According to DFT-PBEsol, a (010) slab of CuGeSiP3 (Cm) (7.5 Å slab) has a computed band gap of 0.00 eV.

According to HSE06+D3, a nanosheet of WSTe (Pm) (1L) has a computed band gap of 1.78 eV.

According to DFT-HSE06, a (110) slab of MnMoV2 (Fm-3m) (10.4 Å slab) has a computed band gap of 0.00 eV.

At the DFT-PBEsol level, Ca3Hf2TiIr3Ga3 (Imm2) shows a computed band gap of 0.76 eV.

At the DFT-r2SCAN level, a (11-20) film of ScPdSi (about 11 Å thick (on the ordered crystal's own axes)) shows a computed band gap of 0.00 eV.

At the LDA (VWN) level, Sr2SCl2 (C2/m) shows a computed band gap of 3.59 eV.

At the HSE12 level, NiCo3Mn4 (I4/mmm) shows a computed band gap of 0.00 eV.

At the DFT-HSE06 level, a (010) slab of Ge5S2SeTe2 (Cm) (5.9 Å slab) shows a computed band gap of 0.54 eV.

At the DFT-r2SCAN level, ZnIn2Se2S2 (Cmm2) shows a computed band gap of 1.47 eV.

According to DFT (LDA), a nanosheet of AgSeO3 (P21/m) (1L) has a computed band gap of 0.00 eV.

According to MVS, a (100) slab of Bi2NbCaO8 (Cmmm) (10.4 Å slab) has a computed band gap of 0.00 eV.

According to DFT-HSE06, a (10-10) slab of Al3MnY3Ge2 (P-62m) (6.0 Å slab) (remark: not the ground state) has a computed band gap of 0.00 eV.

At the DFT-PBEsol level, In2Au3AgBa3 (Cm) shows a computed band gap of 0.00 eV.

According to DFT-PBEsol, a (100) slab of AgZrHf (P4/nmm) (7.7 Å slab) has a computed band gap of 0.00 eV.

At the PBEsol+D3 level, LiRbH2Br4 (I222) shows a computed band gap of 4.74 eV.

At the DFT-r2SCAN level, a (110) slab of AgAuZr2 (P4mm) (9.8 Å slab) shows a computed band gap of 0.00 eV.